According to DFT (PBEsol), trigonal BaSrSi8O18 (P312) has a formation energy of -2.9 eV/atom.
At the WC level, MgHf2Sn (P4/mmm) shows a formation energy of -0.2 eV/atom.
According to DFT (r2SCAN), Pb5SSe4 (I4/mmm) has a formation energy of -0.7 eV/atom.
According to DFT (r2SCAN), MgAg2HfTe4 (I-42m) has a formation energy of -0.6 eV/atom.
According to DFT (r2SCAN), tetragonal Mg3SnSe4 (P4/mmm) has a formation energy of -1.1 eV/atom.
At the DFT (PBEsol) level, monoclinic Sr4Sn4As3P (Cm) shows a formation energy of -0.6 eV/atom.
At the optPBE-vdW level, orthorhombic NiRu3Co4 (C222) shows a formation energy of 0.1 eV/atom.
According to DFT (r2SCAN), hexagonal V3C2Si (P63/mmc) has a formation energy of -0.6 eV/atom.